With transition-state theory on rev-vdW-DF2//r²SCAN+rVV10, we obtain for dicarbonyl(cyclopentadienyl)(ethyl)ruthenium adsorbed on pristine Mo(110) (1.12 nm² cell) (remark: this method missed its lab check on desorption) a Arrhenius activation energy of molecular desorption (250 °C) of 3.91 eV, a log10 of the rate constant of molecular desorption in s⁻¹ (150 °C) of -25.9, a log10 of the rate constant of molecular desorption in s⁻¹ (250 °C) of -17.0, a log10 of the rate constant of molecular desorption in s⁻¹ (350 °C) of -11.0 and a log10 of the rate constant of molecular desorption in s⁻¹ (450 °C) of -6.7. With r²SCAN on r²SCAN+rVV10 geometries, we obtain for a surface Si atom (bonded to 3 N, and to Cl of the adsorbate; 0.2 Å below the adsorbate-free surface's top heavy atom) beside the adsorbed product of the step HfCl4 → HfCl3* + Cl* on bare β-Si3N4 (0001) surface (coverage 0.67 per nm²) (remark: the surface is metastable, as it has a lower form; the product may have lower forms) a Bader charge of Si (ground state) of 3.03 e and a Bader charge of Si (with the core hole, counting its charge) of 2.87 e. With ωB97X-D3(BJ), we obtain for gaseous SiH3O (name: siloxy radical) a shortest Si-H bond length of 1.482 Å, a longest Si-H bond length of 1.487 Å and a Si-O distance of 1.668 Å. Calculations on wurtzite ZnO with Li on 8.33% of the cation sites and Sc on 8.33% of the cation sites (stress-free, one quasi-random Zn40Li4Sc4O48 cell) with HSE06 hybrid DFT (remark: not checked against measurements) yield an electromechanical coupling kt² of 8.4 %. Calculations on an intermediate minimum on the potential energy surface for the gas-phase ligand exchange MoBr4 + BH3 → MoHBr3 + BH2Br (triplet, with both the old and the new bonds) with PW6B95-D3(BJ)//ωB97X-D3(BJ) (ωB97X-V for some structures) (remark: not checked against measurements) yield an enthalpy at 298 K relative to the separated reactants of -80.0 kJ/mol. Calculations on cyclo[CH2CH2CH2CHCH]* -> cyclo[CH2CH2CHCHCH]* + H* on Al-terminated Al3Ti(110) with optB88-vdW//rev-vdW-DF2 (remark: not checked against measurements) yield a reaction energy (each species adsorbed separately) of 0.24 eV. With r²SCAN+rVV10, we obtain for a full inhibitor layer of FC6H4NH2 (bound by FC6H4NH2 → C6H5NF* + ½ H2) on bare Ru(0001) (1.57 nm² cell, 2.5 molecules per nm²) a diameter of the widest opening once the most weakly held molecule is removed of 4.0 Å, a fraction of the surface covered by the molecules' van der Waals spheres of 0.88, a diameter of the widest opening of 2.0 Å and a mean height of the molecules' top atoms above the surface of 3.8 Å. With PBE0-D3(BJ)/SMD//B3LYP-D4, we obtain for the aqueous cleavage of the Si-O bond of SiH2(OH)-OSiH3 (a cluster model of hydrogen silsesquioxane) by HF with H3O⁺ (3 further explicit waters, etchant at 1 mol/L, its parts already together, associative path) (remark: this method missed its lab check; in ωB97M-V/SMD it lies below a neighboring minimum, so is no barrier from that side) a Gibbs energy of the second transition state relative to the separated reactants (H transfer, 25 °C) of 39.3 kJ/mol, a Gibbs energy of the third transition state relative to the separated reactants (H transfer, 25 °C) of 43.1 kJ/mol and a Gibbs energy of the fourth transition state relative to the separated reactants (Si-O breaks, 25 °C) of 29.5 kJ/mol. Calculations on Mn on Ge's site in zinc-blende GeSi in F-43m with DD-RSH-CAM yield a distance from the Mn atom to its nearest neighbour, Si (charge 0) of 2.47 Å, a displacement of the Mn atom from the lattice site (charge 0) of 0.05 Å, a distance from the Mn atom to its nearest neighbour, Si (charge -1) of 2.44 Å, a displacement of the Mn atom from the lattice site (charge -1) of 0.07 Å, a distance from the Mn atom to its nearest neighbour, Si (charge -2) of 2.41 Å and a displacement of the Mn atom from the lattice site (charge -2) of 0.13 Å. With DD-PBE0 + transition-state theory with r²SCAN prefactors, we obtain for a molecule of H2 occupying an interstice of an amorphous InGaZnO4 network quenched at 3 kelvin per picosecond (mean over sites beside voids) (remark: a learned potential made the glass; not checked against measurements) a log10 of the lowest-barrier hop's rate per second (charge 0, H2 moves to another place, at 100 °C) of 0.0, a log10 of the lowest-barrier hop's rate per second (charge 0, H2 moves to another place, at 250 °C) of 3.5 and a log10 of the lowest-barrier hop's rate per second (charge 0, H2 moves to another place, at 400 °C) of 5.5. Calculations on CH2CH* dissociation to CH2* + CH* on Si-terminated WSi2(112) (tetragonal phase) with harmonic transition-state theory on RPBE//rev-vdW-DF2 (remark: the surface itself rearranges) yield a log10 of the forward rate constant in s⁻¹ (200 °C) of 4.1, a log10 of the forward rate constant in s⁻¹ (300 °C) of 5.7, a log10 of the forward rate constant in s⁻¹ (400 °C) of 6.8 and a log10 of the backward rate constant in s⁻¹ (300 °C, per site at unit coverages) of 2.9. With ωB97M-V//ωB97X-D3(BJ), we obtain for gaseous SiH2(C2H4) (name: (ethylene)dihydridosilicon) (remark: not checked against measurements; the ion is at best metastable) an adiabatic electron affinity (the anion is rearranged) of -0.53 eV. With r²SCAN-D4/SMD//B3LYP-D4, we obtain for the reaction of the SiO2 model cluster Si(OSiH3)(OH)2-OSiH3 with HF2⁻ and NH4⁺ in water that breaks the Si–O bond (3 further explicit waters, etchant at 1 mol/L, its parts already together, associative path) (remark: this method missed its lab check; the change with temperature is unreliable) a log10 of the Eyring rate per bond in s⁻¹ (80 °C, 1 mol/L of preassociated etchant) of 3.8. With r²SCAN+rVV10 on rescaled r²SCAN geometries, we obtain for F trapped at a vacancy of Ti in TiSi2 in Fddd (F next to 1 Si and 1 Ti, including the vacancy's formation, F taken from HF with release of H2, removed Ti referred to the pure element) (remark: not checked against measurements) a solution energy (without zero-point energy) of 5.03 eV and a solution energy (with zero-point energy from r2SCAN) of 4.97 eV. Calculations on gaseous SI2 (name: sulfur diiodide) with ωB97M-V//ωB97X-D3(BJ) yield a change in the cation's energy on relaxing from the neutral's geometry of -0.05 eV and a change in the anion's energy on relaxing from the neutral's geometry of -0.88 eV. Calculations on an O atom (bonded to 3 Ga; 2.88 Å from the defect) at an O vacancy holding two H (charge 0; as two H on metals; the missing O was bonded to 1 In and 2 Ga; nearest metals Ga at 1.9 Å, In at 2.4 Å, In at 3.1 Å, Ga at 3.3 Å and Ga at 3.4 Å) in amorphous In-Ga-O with In:Ga = 1:2 with r2SCAN meta-GGA (remark: such values missed their lab check; a learned potential made the glass; includes a lasting rearrangement of the glass) yield a quadrupole coupling C_Q of ¹⁷O of 6.31 MHz and a field-gradient asymmetry η of 0.10. Calculations on a Ga dangling bond (backed by two As and one O) near the interface of Al2O3 on cation-terminated In0.5Ga0.5As(001) (0.5 Å into the In0.5Ga0.5As from interface 2, the lower cation-terminated (001) face of In0.5Ga0.5As against Al2O3, total charge 0, reaction: Ga• + H2O → Ga-OH + H) with HISS (remark: one path at one site in one model; the released atom ends up bonded, not free; the products have a lower arrangement; not checked against measurements) yield an energy of the final state relative to the neutral dangling bond alone and H2O in the gas of 0.28 eV. Calculations on CH3CH2CH2CH2 adsorbed on the Si-terminated CoSi2(111) surface with rev-vdW-DF2 yield a shortest bond from adsorbate C to surface Si of 1.92 Å and a C-C bond length within the adsorbate of 1.53 Å. With HSE06 on r²SCAN geometries, we obtain for Mo_i in amorphous Zn2SiO4 (charge +3, Fermi level at mid-gap, mean over cells' lowest sites) (remark: not checked against measurements; a learned potential made the glass) a solution energy (against a free Mo atom) of -6.26 eV. With r²SCAN+rVV10, we obtain for atomic hydrogen on an unsupported MoSe2 monolayer (coverage 0.66 per nm²) a net Bader charge on the adsorbate of -0.31 e, a vacuum level shift on adsorption of 0.00 eV and a magnitude of the adsorbate's Hirshfeld spin moment of 0.01 μB. Calculations on the gas-phase electron-impact dissociative ionization e + CuCl(OH2) → CuCl⁺ + H2O + 2e with r²SCAN-D4//ωB97X-D3(BJ) (remark: not checked against measurements) yield a thermochemical threshold energy at 0 K of 11.17 eV. Calculations on Ag on Al's site at the coherent twin boundary on (111) in Al in Fm-3m with PBEsol on rescaled r²SCAN geometries (VASP) (remark: not checked against measurements) yield a segregation energy (on the site nearest the fault plane, negative if bound) of 0.000 eV and a segregation energy (on the lowest site near the fault, negative if bound) of -0.013 eV. With HSE06 + Boltzmann transport with a constant relaxation time, we obtain for Zr5Pb3Te in P6_3/mcm (r2SCAN structure) (remark: the same calculation in r2SCAN missed its lab check on Hall coefficients for a constant mean free path) an ordinary weak-field Hall coefficient at 295 K (negative if electron-like) (field along a) of 31.1 ×10⁻¹⁰ m³/C, an ordinary weak-field Hall coefficient at 295 K (negative if electron-like) (field along c) of -22.2 ×10⁻¹⁰ m³/C and an ordinary weak-field Hall coefficient at 295 K (negative if electron-like) (averaged over directions) of 13.3 ×10⁻¹⁰ m³/C. Calculations on an N atom (in C9H27N3Sn; bonded to H, 2 C and Sn) of reacted Sn(iPr)(NMe2)3 (turned into C9H27N3Sn (with H2 from the slab, on O)) on α-cristobalite SiO2 (101) with silanol number α_OH = 4.9 nm⁻² (single silanols) (coverage 0.61 per nm²) with r²SCAN+rVV10 (remark: other products may be lower) yield a bond length N-H of 1.02 Å, a shortest bond length N-C of 1.47 Å, a longest bond length N-C of 1.48 Å, a bond length N-Sn of 2.30 Å and a height above the adsorbate-free surface's top heavy atom of 1.6 Å.